Simulation summary

| formula | symmetry | functional | remark | calculated electronic band gap [eV] |
|---|---|---|---|---|
| MgAg5Au4 | P-1 | r²SCAN | - | 0.00 |
| K2WSe4 | Pnma | HSE | - | 1.81 |
| CsTlPb | Cm | r²SCAN | - | 0.00 |
| V3MoO6 | R3 | r²SCANh | - | 1.15 |
| Tl2BaSnTe4 | I-42m | r²SCAN | - | 0.82 |
| Cu2InBSe4 | I-4 | DD-r²SCANH with spin-orbit coupling | - | 1.58 |
| ordered Mg0.25Zn0.75Se | I-42m | DD-RSH-CAM with spin-orbit coupling | - | 3.24 |
| Ti2Sn3O10 | Cmm2 | HSE | - | 3.61 |
| MgIn2F8 | C2/m | HSE | - | 6.41 |
| pyrite-type ZnSe2 | - | r²SCAN | - | 1.14 |
| pyrite-type CdS2 | - | HSE | - | 2.20 |
| In4SnSb2Se | I-42m | HSE | - | 0.20 |
| Yb2V2O7 pyrochlore | - | HSE | - | 1.96 |
| Sn(SO4)2 | C2/c | DD-RSH-CAM with spin-orbit coupling | - | 7.94 |
| SrTe3O8 | P42/m | HSE | - | 3.72 |
| SrPd4Al8 | I4/mmm | r²SCAN+rVV10 | - | 0.00 |
| In2Te5(I) | Cc | HSE | - | 1.33 |
| ScNbNi2Ge2 | R3m | r²SCAN | - | 0.68 |
| sulvanite-type Cu3NbS4 | P-43m | HSE | - | 2.68 |
| TmCuTe2 | R-3m | DD-r²SCANH | 4f levels left out | 2.11 |
| baddeleyite-type LuOF | - | G0W0 with spin-orbit coupling | - | 7.25 |
| BiGeTe3 | R-3 | HSE | - | 0.83 |
| Cu3HgI3 | C2/m | HSE | - | 2.97 |
| Li2VF6 | P42/mnm | HSE | - | 3.45 |
| Ac4As3Se | Cmmm | r²SCAN | - | 0.00 |
| Ga2SnTe | I-42d | r²SCAN+rVV10 | - | 0.38 |
| Si2TeSe2 | Cc | HSE | - | 2.09 |
| LiBeAs | P4/nmm | TASK | - | 2.03 |
| γ-Zn3(PO4)2 | - | r²SCAN | - | 4.28 |
| ordered Mg0.5Cd0.5Te0.5S0.5 | R3m | r²SCAN+rVV10 | - | 1.27 |
| Al2SnCl8 | C2/c | HSE | - | 4.99 |
| ZrRh2Au | Fm-3m | r²SCAN | - | 0.00 |